Simulation summary

| compound | space group | case | method | remark | result |
|---|---|---|---|---|---|
| Nb<sub>3</sub>Hg<sub>2</sub> | I4/mmm | - | DFT-PBEsol | - | bulk modulus B<sub>0</sub> 136 GPa |
| La<sub>4</sub>HF<sub>3</sub>Cl<sub>8</sub> | Imm2 | - | PBEsol+D3(BJ) | doubtful: it includes the strain energy of another functional's geometry | mixing energy relative to LaHCl<sub>2</sub> and LaFCl<sub>2</sub> in the P63/mmc structure 2.996 meV per atom |
| Bi2In2Sb2Te9 | - | Cd substituting for Bi in a sheet, 1 in 4 | DFT-r2SCAN | doubtful | WF 5.27 eV |
| BaSr<sub>3</sub>Pd | I4mm | - | PET-OMAD-S (machine-learned potential) | - | elastic stiffness c44 7.71 GPa; Poisson's ratio (Voigt–Reuss–Hill average) 0.218; polycrystalline longitudinal sound velocity 2.702 km s⁻¹; transverse sound velocity v<sub>t</sub> of the polycrystalline aggregate 1.622 km s⁻¹; Debye characteristic temperature from elastic data 150.1 K |
| HfIr<sub>8</sub> | I4/mmm | - | DFT-PBEsol | - | volume per atom 14.6 Å3/atom |
| ThCd2 | P6/mmm | (10-11) surface, 13.3 Å film | DFT-r2SCAN | - | ⟨d<sub>NN</sub>⟩ 3.057 angstrom; slab thickness between the outermost nuclei 11.40 angstrom; shortest nearest-neighbor distance 2.922 angstrom |
| SrRuPb<sub>2</sub>O<sub>6</sub> | P2<sub>1</sub>/c | - | SevenNet-l3i5 (machine-learned potential) | - | volume per atom 15.4 Å3/atom |
| PbRu<sub>2</sub>ZrO<sub>6</sub> | R3 | neutral vacant Zr site, 40 atoms per supercell | DFT-r2SCAN | - | DOS near E<sub>F</sub> (about ±0.4 eV) 0.321 states/eV per atom; spin polarization P close to the Fermi level -71.77 %; total spin moment per cell 12 μB; maximum spin magnetic moment on a single atom 1.002 μB |
| SrAgAl<sub>6</sub> | P4/mmm | neutral vacant Ag site, 32 atoms per supercell | DFT-PBEsol | - | DOS near E<sub>F</sub> (about ±0.4 eV) 0.297 states/eV per atom |
| Sc2ZrAl6 | P6/mmm | (10-10) surface, 13.3 Å film | DFT-HSE06 | - | DOS near E<sub>F</sub> (about ±0.2 eV) 0.348 states/eV per atom |
| Mn<sub>2</sub>Fe<sub>2</sub>PdNi<sub>5</sub> | Pmmm | - | DFT-PBEsol | - | DOS near E<sub>F</sub> (about ±0.4 eV) 1.149 states/eV per atom; spin polarization P close to the Fermi level 7.14 %; arithmetic mean of the Voigt and Reuss shear moduli 76.45 GPa; Young's modulus (Voigt–Reuss–Hill average) 197.4 GPa; ω<sub>max</sub>(Γ) of the simulation cell 295.0 cm^-1; maximum spin magnetic moment on a single atom 2.993 μB |
| Gd<sub>3</sub>InO<sub>6</sub> | Cmc2<sub>1</sub> | Sn on the In site, sublattice concentration 1/4 | DFT-PBEsol | - | maximum spin magnetic moment on a single atom 6.868 μB |
| MgPt<sub>5</sub>Ag<sub>2</sub> (100) surface | I4/mmm | 5.9 Å thick film | vdW-DF3-opt1 | doubtful: it includes the strain energy of another functional's geometry | γ<sub>surf</sub> 1.94 J/m^2 |
| CuSn<sub>2</sub> | Fm-3m | - | DFT-HSE06 | doubtful | DOS near E<sub>F</sub> (about ±0.2 eV) 0.421 states/eV per atom; ⟨v<sub>F</sub>⟩ 12.61 10⁵ m/s |
| ordered Al<sub>1.5</sub>Ga<sub>0.5</sub>S<sub>3</sub> | Cm | - | DFT-r2SCAN | - | hole conductivity effective mass (directional harmonic mean) 0.797 m₀; arithmetic mean of the Voigt and Reuss shear moduli 22.07 GPa; Young's modulus (Voigt–Reuss–Hill average) 54.53 GPa; mixing energy relative to Ga<sub>2</sub>S<sub>3</sub> and Al<sub>2</sub>S<sub>3</sub> in the I41md structure 1.663 meV per atom; Poisson's ratio (Voigt–Reuss–Hill average) 0.236; polycrystalline longitudinal sound velocity 5.190 km s⁻¹ |
| LaZrSi (100) surface | P4/nmm | 6.4 Å thick film | DFT-PBEsol | - | DOS near E<sub>F</sub> (about ±0.2 eV) 1.399 states/eV per atom |
| WIr<sub>5</sub>Al<sub>4</sub> (110) surface | P4/mmm | 6.2 Å thick film | r2SCAN+D3(BJ)-ATM | - | WF 5.00 eV |
| TaRhCu<sub>2</sub> | I-4m2 | neutral vacant Ta site, 36-atom supercell, elemental reference states | r2SCAN+SOC | - | energy of formation 1.55 eV |
| CsRb<sub>2</sub>CdF<sub>5</sub> | Immm | - | DFT-PBEsol | - | Debye characteristic temperature from elastic data 206.6 K |
| Rh<sub>2</sub>Sb (100) surface | Pnma | 8.5 Å thick film | N12 | - | DOS near E<sub>F</sub> (about ±0.4 eV) 0.910 states/eV per atom |
| MnPt<sub>2</sub>Se<sub>6</sub> | - | neutral vacant Pt site in a sheet, 27 atoms per supercell | DFT-r2SCAN | - | thickness between the outermost atoms 3.009 angstrom; average outward displacement of the defect's nearest neighbors -0.198 angstrom; maximum host-atom displacement Δr<sub>max</sub> 2.016 angstrom |
| NaMg<sub>2</sub>AlS<sub>4</sub> | I-42m | - | DFT-PBEsol | - | a-axis length 6.019 angstrom; c 9.904 angstrom; calculated density 2.099 g/cm^3; ⟨d<sub>NN</sub>⟩ 2.362 angstrom; S–neighbour distance averaged over the 4 closest atoms 2.471 angstrom |
| InGa2Al3As6 | Pmm2 | neutral As vacancy (next to 2 Ga and 2 In), 24-atom cell, from the pure elements | DFT-PBEsol | - | energy of formation 2.43 eV |
| Sr2Cu4AsSb3 | P-4m2 | neutral Cu vacancy (site 2 of 3), 30-atom cell, from the pure elements | BEEF-vdW | doubtful: it includes the strain energy of another functional's geometry | energy of formation 0.22 eV |